Computed values

r2SCAN meta-GGA run on monoclinic CdSiAsP (Cc, No. 9), carriers: holes, per-atom: 0.05 finished: superconducting T_c at 0.05 holes/atom (r2SCAN) = 0.4 K, T_c (anisotropic, r2SCAN, 0.05 holes/atom) = 0.5 K, r2SCAN λ_ep at a hole doping of 0.05 h⁺/atom = 0.365, Allen–Dynes log-average phonon frequency (0.05 holes/atom, r2SCAN) = 17.8 meV
r2SCAN meta-GGA run on rhombohedral GaS (R3m, No. 160), carriers: holes, per-atom: 0.05 finished: superconducting T_c at 0.05 holes/atom (r2SCAN) = 0.2 K, T_c (anisotropic, r2SCAN, 0.05 holes/atom) = 0.2 K, r2SCAN λ_ep at a hole doping of 0.05 h⁺/atom = 0.348, Allen–Dynes log-average phonon frequency (0.05 holes/atom, r2SCAN) = 12.5 meV
r2SCAN meta-GGA run on tetragonal CdZnTe2 (P-4m2, No. 115), carriers: holes, per-atom: 0.05 finished: superconducting T_c at 0.05 holes/atom (r2SCAN) = 0.0 K, T_c (anisotropic, r2SCAN, 0.05 holes/atom) = 0.0 K, r2SCAN λ_ep at a hole doping of 0.05 h⁺/atom = 0.171, Allen–Dynes log-average phonon frequency (0.05 holes/atom, r2SCAN) = 7.5 meV
r2SCAN meta-GGA run on BiGeTe3 (R-3), carriers: holes, per-atom: 0.05 finished: superconducting T_c at 0.05 holes/atom (r2SCAN) = 0.0 K, T_c (anisotropic, r2SCAN, 0.05 holes/atom) = 0.0 K, r2SCAN λ_ep at a hole doping of 0.05 h⁺/atom = 0.142, Allen–Dynes log-average phonon frequency (0.05 holes/atom, r2SCAN) = 7.1 meV
r2SCAN meta-GGA run on orthorhombic Hg2CdSe2S (Imm2, No. 44), carriers: holes, per-atom: 0.05 finished: superconducting T_c at 0.05 holes/atom (r2SCAN) = 0.0 K, T_c (anisotropic, r2SCAN, 0.05 holes/atom) = 0.0 K, r2SCAN λ_ep at a hole doping of 0.05 h⁺/atom = 0.154, Allen–Dynes log-average phonon frequency (0.05 holes/atom, r2SCAN) = 5.7 meV
r2SCAN meta-GGA run on CdAs2 (I4122), carriers: holes, per-atom: 0.05 finished: superconducting T_c at 0.05 holes/atom (r2SCAN) = 0.0 K, T_c (anisotropic, r2SCAN, 0.05 holes/atom) = 0.0 K, r2SCAN λ_ep at a hole doping of 0.05 h⁺/atom = 0.29, Allen–Dynes log-average phonon frequency (0.05 holes/atom, r2SCAN) = 10.3 meV
r2SCAN meta-GGA run on NaGe3SbTe5 (Cm), carriers: holes, per-atom: 0.05 finished: superconducting T_c at 0.05 holes/atom (r2SCAN) = 0.2 K, T_c (anisotropic, r2SCAN, 0.05 holes/atom) = 0.2 K, r2SCAN λ_ep at a hole doping of 0.05 h⁺/atom = 0.368, Allen–Dynes log-average phonon frequency (0.05 holes/atom, r2SCAN) = 7.4 meV
r2SCAN meta-GGA run on Sc4C3 (I-43d), carriers: holes, per-atom: 0.05 finished: superconducting T_c at 0.05 holes/atom (r2SCAN) = 0.0 K, T_c (anisotropic, r2SCAN, 0.05 holes/atom) = 0.0 K, r2SCAN λ_ep at a hole doping of 0.05 h⁺/atom = 0.22, Allen–Dynes log-average phonon frequency (0.05 holes/atom, r2SCAN) = 29.9 meV